Simulation summary

We ran HSE06 on r2SCAN geometries on a Ga atom (bonded to 4 O; 3.56 Å from the defect) at an O vacancy holding one H (charge -1; as H on metal; the missing O was bonded to 2 In, 1 Ga and 1 Zn; nearest metals In at 1.9 Å, Ga at 1.9 Å, Zn at 2.0 Å, In at 2.7 Å and Ga at 3.6 Å) in melt-quenched amorphous InGaZnO₄ (quench rate 270 K/ps) (remark: such values missed their lab check; a learned potential made the glass; it may ionize in a larger cell; metals trap two of the electrons, and in HSE06 such forms are almost never as stable as charge +1) and found that its ⁷¹Ga quadrupolar coupling constant C_Q is 9.9 MHz.